Computed values

- F-transfer step from adsorbed RuF3 to the Ru(0001) surface, RuF3* → RuF2* + F*: rev-vdW-DF2 (remark: this method missed its lab check) activation barrier from the adsorbed reactant 0.43 eV
- F-transfer step from adsorbed SiF4 to the Mo(110) surface, SiF4* → SiF3* + F*: optB88-vdW//rev-vdW-DF2 (remark: the same calculation in rev-vdW-DF2 missed its lab check; the saddle is mainly another motion than the bond's breaking) activation barrier from the adsorbed reactant 0.18 eV, energy of the transition state relative to the gas-phase reactant -0.11 eV